Within BEEF-vdW, AcOH(10-10) (space group R-3m, #166) (6.0 Å thick) is found to have a calculated band gap of 1.63 eV. Within r2SCAN meta-GGA, a neutral missing Ga atom (site 3 of 6) in InGa6P3As4 (space group P1, #1) (28-atom host supercell, chemical potentials taken from the elemental phases) is found to have a defect formation energy of 3.94 eV.